Computed values

cubic perovskite HfEuO$_{3}$ / GGA-PBE / calculated density 8.82 g/cm^3 / energy above the convex hull of competing phases 67 meV atom⁻¹ / energy of cohesion 6.77 eV per atom